| crystal | symmetry | case | theory | remark | result |
|---|---|---|---|---|---|
| S-substituted Σ5 (310)[001] STGB (Al site) of CsCl-type NiAl | - | solute coverage of 1.29 nm⁻² | r²SCAN | not checked against measurements | most-stable-site segregation energy, bulk NiAl same-site reference, negative when bound -1.66 eV |
| the reaction CH3NHCH* → CH3NHC* + H* on Ni(111) | - | - | harmonic transition-state theory on rev-vdW-DF2 | this method missed its lab check on barriers | lg(k_fwd/s⁻¹) at 200 °C 13.0; lg(k_fwd/s⁻¹) at 300 °C 13.1; lg(k_fwd/s⁻¹) at 400 °C 13.1; log10 of the backward rate constant in site⁻¹ s⁻¹ at 300 °C and unit coverages 4.9 |
| cleavage of bromine from surface-bound SiH₃Br, with SiH₃ and Br both staying adsorbed, on NbSi₂(101̄2) terminated by silicon | - | - | r2SCAN+rVV10//rev-vdW-DF2 | not checked against measurements | reaction energy with each species adsorbed separately -0.86 eV |
| Mo(PhEt) adsorbed on Mo(110) precovered with 8.0 O per nm² | - | 1.12 nm² cell, PhEt: ethylbenzene | rev-vdW-DF2 | - | shortest molybdenum-molybdenum bond from adsorbate to surface 2.56 Å; max. C-C bond length (adsorbate) 1.53 Å; max. Mo-C bond length (adsorbate) 2.37 Å |
| aqueous cleavage of the Si-H bond of Si(OSiH3)2(SiH3)-H (a cluster model of silicon's native oxide) by water | - | pure water, 3 explicit water molecules added, via the associative pathway | ωB97M-V/C-PCM//B3LYP-D4 | this method missed its lab check; the change with temperature is unreliable | per-bond log10 TST rate (rate in s⁻¹) in water alone at T = 80 °C -4.3; per-bond log10 TST rate (rate in s⁻¹) in water alone at T = 160 °C -2.9 |
| (100) HfF₄ | - | reaction Hf* + 4 F* + 3 Hacac(g) → Hf vacancy + HfF(acac)3(g) + 3 HF(g) at a top Hf atom (originally bonded to 6 F), A = 1.52 nm² per surface cell | rev-vdW-DF2//r2SCAN+rVV10 | r2SCAN+rVV10 missed its lab check on which materials etch | ΔE_rxn per atom removed (overall reaction) 2.70 eV |
| Br-precovered (8.8 atoms/nm²), Si-terminated C54-TiSi₂(111) with adsorbed SiH₂Cl | - | lateral cell area: 1.36 nm² | RPBE//rev-vdW-DF2 | the same calculation in rev-vdW-DF2 missed its lab check on clean surfaces; the surface itself rearranges; the layer has a lower arrangement that the search missed; the search may have missed a lower arrangement of the layer; may include a further rebuilding of the surface; the layer is metastable | energy of formation from SiH₄(g), HCl(g) and H₂(g) 0.22 eV; change in E_ads with respect to the pristine surface (positive = less strongly bound) 0.90 eV |
| N vacancy close to the interface between SiO₂ and the underlying Si₃N₄ | - | site in the amorphous Si₃N₄ film, 3.1 Å off interface 1, CN = 3 (Si) | TASK | one site in one model; a metastable level in HSE06; a nearby site is lower; a lower state of another sort isn't counted; not converged with the cell's size; the same calculation in HSE06 missed its lab check | thermodynamic transition level ε(-2/-3) relative to the valence band maximum of amorphous Si₃N₄ 2.18 eV |
| PbF₂ bulk | Fm-3m | etch reaction PbF2(s) + CH4(g) → PbF(CH3)(g) + HF(g) | r2SCAN+rVV10 | - | ΔE_rxn per atom removed (overall reaction) 4.18 eV |
| hydroxylated monoclinic ZrO₂ (1̄11) facet with 4.5 μ-OH groups per nm² | - | N atom (in C6H6N; bonded to H and C, and to Zr of the surface) of the adsorbed product of the step OH* + aniline → NHPh* + H2O, coverage = 0.75/nm2 | PBEsol ΔSCF on r2SCAN+rVV10 geometries | not checked against measurements; the product may have lower forms | ΔEB(N 1s) relative to N bound to 2 H and C in aniline vapor -3.22 eV |
| reaction AlH(N(CH3)2)* → Al(N(CH3)2)* + H* on Al-terminated RuAl(100) | - | - | RPBE//rev-vdW-DF2 | this method puts whole depositions too far uphill | reaction energy with each species adsorbed separately 0.53 eV |
| a-Ta₂O₅ with an OH site density of 4.7 sites/nm² | - | reaction O-H* + MoO2Cl2 → O-MoO2Cl* + HCl, surface cell area 1.27 nm², p = 10 Pa | transition-state theory on optB88-vdW//r2SCAN+rVV10 | r2SCAN+rVV10 missed its lab check on sticking probabilities; a higher saddle may lie on the way; a lower path may exist; a proton moves first, over the path's highest saddle; one patch of a glass that a learned potential made; other bonds change too; the slab has a lower form; with estimated vibrations | lg(k_rev/s⁻¹), T = 250 °C 12.1; log10 of the fraction of impinging molecules that react at 250 °C 0.0 |
| reaction B2* → 2 B* on Si-terminated NiSi₂(111) | - | - | harmonic transition-state theory on optB88-vdW//rev-vdW-DF2 | the same calculation in rev-vdW-DF2 missed its lab check on barriers | lg(k_fwd/s⁻¹) at 200 °C -4.5; lg(k_fwd/s⁻¹) at 300 °C -1.4; lg(k_fwd/s⁻¹) at 400 °C 0.7; log10 of the backward rate constant in site⁻¹ s⁻¹ at 300 °C and unit coverages 7.7 |
| Si(100)-(2×1) with the dangling bond of every dimer atom saturated by one Cl | - | surface Si atom (bonded to 2 Si, and to N of the adsorbate; 3.4 Å below the adsorbate-free surface's top heavy atom) beside reacted NF3 (split into N (on Si) and 3 × F (on Si)), coverage = 0.85/nm2 | r2SCAN ΔSCF on r2SCAN+rVV10 geometries | other products may be lower | Si 2p3/2 XPS binding energy referred to the vacuum level of the surface before adsorption and calibrated to a single measured peak 105.46 eV; Si 2p3/2 core-level shift with respect to the substrate line 0.53 eV; initial-state contribution to the Si 2p3/2 core-level shift relative to the substrate peak 0.22 eV; relaxation contribution to the Si 2p3/2 chemical shift with respect to the substrate peak 0.31 eV |
| H2S adsorbed on bare tetragonal SrTiO3(001), SrO-ended | - | coverage 0.83 per nm², reacted: split into SH (on Sr) and H (on O), 1 S-H bond opened | ωB97M-V//r2SCAN+rVV10 | not checked against measurements; the real surface's reconstruction is left out; other products may be lower | reactive adsorption energy from the gas (negative if exothermic) -1.98 eV |
| atomic fluorine adsorbed on the clean (110) facet of W | - | adsorbate loading of 0.88 per nm² | RPBE | - | shortest bond length between an F atom of the adsorbate and an W atom of the surface 2.17 Å |